First-principles data

Within r2SCAN+rVV10, the reaction NH2(g) + H* → NH3(g) (abstraction by a radical) at a surface N adatom on H-covered GaN(0001)-(2×2) surface with N adatoms (1.05 nm² cell) (remark: not checked against measurements) is found to have a reaction energy ΔE, separated reactants → separated products of 0.04 eV.
Within G0W0@ωB97X-D3(BJ)//ωB97X-D3(BJ), gaseous Cr(CO)4(NMe3) (name: tetracarbonyl(trimethylamine)chromium) (remark: not checked against measurements) is found to have a binding energy of occupied level 13, counted from the highest, with levels of like energy grouped of 15.3 eV, a binding energy of occupied level 14, counted from the highest, with levels of like energy grouped of 15.6 eV, a binding energy of occupied level 15, counted from the highest, with levels of like energy grouped of 17.1 eV, a binding energy of occupied level 16, counted from the highest, with levels of like energy grouped of 17.5 eV, a binding energy of occupied level 17, counted from the highest, with levels of like energy grouped of 17.7 eV and a binding energy of occupied level 18, counted from the highest, with levels of like energy grouped of 18.2 eV.
The reaction Si-O + H2 → Si-H + H-O of one molecule with one Si-O bond in amorphous La2Si2O7 (at one 1.61 Å bond picked as typical, with the attacked Si bonded to 4 O, and the leaving O to 1 Si and 2 La at angles of 95° and 139° to the bond) was studied in r2SCAN+rVV10 (remark: a learned potential made the glass), where its ZPE correction to the energy of the reactant complex (relative to the isolated molecule and pristine glass) equals 0.17 eV.
Within r2SCAN+rVV10//rev-vdW-DF2, CHOH(ads) on Ru(0001) at a preadsorbed p-cymene coverage of 0.6 nm⁻² (1.59 nm² cell, cymene: p-cymene) (remark: the same calculation in rev-vdW-DF2 missed its lab check on clean surfaces; an adsorbed state may be short-lived; the clean surface's cell may differ in width) is found to have a coverage-induced change in adsorption energy from the clean surface (positive if weaker) of 0.16 eV.
InGaZnO4 (R3m) with As on 11.1% of the Ga sites (1.4×10²¹ cm⁻³) (crystal with Ga and Zn in separate layers, periodic array of neutral dopants, at the undoped r2SCAN lattice, site symmetry m, no spin-orbit coupling) was studied in TASK on r2SCAN geometries (remark: not checked against measurements; another form is close in energy, and other methods may prefer it; one dopant per cell can't show mixed charge states), where its number of free charge carriers in the host bands per impurity atom equals 0.00.
The Ar_i defect in hexagonal CdSe (with the pure elements as reservoirs) was studied in HSE (remark: a lower state may be missing; not checked against measurements), where its defect formation energy with E_F halfway between the VBM and CBM equals 2.16 eV, its equilibrium charge state for a mid-gap Fermi level equals 0.00 e and its defect formation energy at the valence band maximum (q = 0) equals 2.16 eV.
Within TASK, missing O atom with N added, near the boundary of amorphous HfO2 on amorphous In3GaZn2O8 (0.5 Å into the amorphous In3GaZn2O8 from interface 1) (remark: one site in one model; a metastable level in HSE06; the glass itself may hold the carrier; the passivant doesn't stay bonded at the defect; includes a wider rearrangement of the stack; its depth differs with its charge; the same calculation in HSE06 missed its lab check) is found to have a (+5/+4) charge transition level above the VBM of amorphous In3GaZn2O8 of 1.14 eV.
a shorted capacitor of polar (Pca21) Hf0.5Zr0.5O2 (001) between Si-ended CoSi2(001) electrodes (8 cation planes thick, ordered alloy, fluorite-type CoSi2 strained to fit the film, abrupt single-domain model, polarization counted from cubic fluorite, with 1/2 O added and 1/2 H added for each outermost cation at its top interface) was studied in TASK on r2SCAN+rVV10 geometries (remark: not checked against measurements; the electrode is strained by up to 5.1%; an electrode reconstructed; electrons in the film probably pin an interface's barrier), where its Φ_Bn(P↑) − Φ_Bn(P↓), averaged over both interfaces equals -1.33 eV.
The Be_Al-Si_Al complex in wurtzite AlN (P63mc, No. 186) (charge 0, C1 symmetry) was studied in RPBE at r2SCAN's lattice, where its mean separation of the defect's silicon atom from 4 neighbouring nitrogen atoms equals 1.782 Å and its mean separation of the defect's beryllium atom from 3 neighbouring nitrogen atoms equals 1.794 Å.
Within binary-encounter-Bethe (BEB) theory on G0W0 levels//ωB97X-D3(BJ), gaseous SiMe3(O2CH) (name: (formato)trimethylsilane) (remark: this method missed its lab check) is found to have a peak value of the total electron ionisation cross-section Q_ion of 17.6 Å².
gaseous GaH3(NHMe2) (name: (dimethylamine)trihydridogallium) was studied in G0W0@ωB97X-D3(BJ)//ωB97X-D3(BJ) (remark: not checked against measurements), where its binding energy of occupied level 2, counted from the highest, with levels of like energy grouped equals 11.1 eV, its binding energy of occupied level 3, counted from the highest, with levels of like energy grouped equals 14.2 eV, its binding energy of occupied level 4, counted from the highest, with levels of like energy grouped equals 14.3 eV, its binding energy of occupied level 5, counted from the highest, with levels of like energy grouped equals 14.5 eV, its binding energy of occupied level 6, counted from the highest, with levels of like energy grouped equals 15.0 eV and its binding energy of occupied level 7, counted from the highest, with levels of like energy grouped equals 16.3 eV.
the splitting of surface-bound MoI4 into adsorbed MoI3 and one iodine adatom on the silicon-terminated (112) face of tetragonal MoSi2 precovered with 19.4 molybdenum atoms per square nanometer (1.24 nm² cell) was studied in r2SCAN+rVV10//rev-vdW-DF2 (remark: the same calculation in rev-vdW-DF2 missed its lab check on clean surfaces' barriers; the barrier may be too high, as the path starts above the reactants' lowest state; the surface itself rearranges; the layer rearranges into a lower form than its reference; only an estimate, as no saddle converged; further bonds break past the saddle), where its E_TS − E(gas-phase reactant) equals -8.56 eV.